Q: What does HSE06 (partly with r2SCAN force constants) + T-matrix and Boltzmann transport give for a substitutional Ge impurity at the Zn site in GaInO₄Zn in R3m (ordered model, charge +2, no free-carrier scattering, 1e20 defects/cm³, averaged over directions) (remark: the same calculation in r2SCAN missed its lab check on dopants that give free carriers; the defect's scattering is probably a little low; the real, disordered material conducts heat much less well)?
A: The lattice thermal conductivity at 300 K (with only the defect's force-constant change) is 20.9 W/(m K).

Task: estimate the PBEsol (partly with r2SCAN force constants) + T-matrix and Boltzmann transport result for Mn on Si's site in 4H-SiC in P63mc (4H polytype, quasi-cubic (k) Si site, charge +1, 2 unpaired electrons, no free-carrier scattering, 1e20 defects/cm³) (remark: the same calculation in r2SCAN missed its lab check on dopants that give free carriers; the defect's scattering is probably a little low; leaves out scattering by the defect's spin or reorientation; from a small supercell, whose images affect the defect strongly).
Answer: lattice thermal conductivity at 300 K (perpendicular to c) 236 W/(m K) and lattice thermal conductivity at 300 K (along c) 210 W/(m K)

Q: What does HSE06 (partly with r2SCAN force constants) + T-matrix and Boltzmann transport give for a substitutional Cd impurity at the Ga site in wurtzite GaN (charge -1, no free-carrier scattering, 1e20 defects/cm³) (remark: the same calculation in r2SCAN missed its lab check on dopants that give free carriers; the defect's scattering is probably a little low)?
A: The lattice thermal conductivity at 300 K (perpendicular to c) is 127 W/(m K) and the lattice thermal conductivity at 300 K (along c) is 123 W/(m K).

Q: What does r2SCAN + T-matrix and Boltzmann transport give for interstitial H in cubic diamond (C) (charge -1, no free-carrier scattering) (remark: this method missed its lab check on dopants that give free carriers)?
A: The lattice thermal conductivity at 300 K (1e17 defects/cm³) is 2340 W/(m K), the lattice thermal conductivity at 300 K (1e18 defects/cm³) is 2290 W/(m K), the lattice thermal conductivity at 300 K (1e19 defects/cm³) is 1950 W/(m K), the lattice thermal conductivity at 300 K (1e20 defects/cm³) is 1080 W/(m K) and the lattice thermal conductivity at 300 K (1e21 defects/cm³) is 422 W/(m K).